Computed values

clean Ru(0001), full inhibitor layer of 1,2-ethanedithiol (bound by ethanedithiol → C2H5S2* + ½ H2), inhibitor coverage 3.2 nm⁻² (molecules), 1.57 nm² cell; r2SCAN+rVV10; work function 2.40 eV
initially bare Mo(100), after adsorbing 20.2 Cl per nm², 0.79 nm² cell; r2SCAN+rVV10 (remark: a rebuilt layer, which a real surface needn't reach; r2SCAN+rVV10's magnetism here may be an artefact; this method missed its lab check on level shifts); work function 5.43 eV; ΔΦ relative to the unmodified surface 1.28 eV
clean Cu(111), inhibitor layer of (dimethylamino)trimethylsilane (bound by SiMe3(NMe2) → SiC5H14N* + ½ H2), inhibitor coverage 0.7 nm⁻² (molecules), 1.48 nm² cell; r2SCAN+rVV10 (remark: this layer may not form); work function 3.98 eV
an adlayer of chd on Ir(111), 1.61 nm² cell, chd: 1,3-cyclohexadiene; rev-vdW-DF2; work function for an areal density of 0.6 adsorbates per nm² 4.99 eV; mean net charge per adsorbate from Bader analysis, coverage 0.6 per nm² -0.05 e; work function for an areal density of 1.2 adsorbates per nm² 4.47 eV; mean net charge per adsorbate from Bader analysis, coverage 1.2 per nm² -0.12 e; work function for an areal density of 1.9 adsorbates per nm² 4.09 eV; mean net charge per adsorbate from Bader analysis, coverage 1.9 per nm² -0.17 e